With SevenNet-l3i5 (machine-learned potential), we obtain for Ca2La2AlGaS8 (Pm) (remark: doubtful: the cell and its end members may not have kept one structure) an enthalpy of mixing ΔH_mix from the P21/m end members CaLaAlS4 and CaLaGaS4 of 0.095 meV per atom.